{"formula": "KCu4As2 (potassium copper arsenide)", "sg": "No. 166", "case": "(0001) facet, sites: 1", "xc": "RPA, on RPBE's structures", "remark": "relaxed again to a volume 8% larger than its try's", "chlorine adsorption energy in the random phase approximation [eV]": -2.91}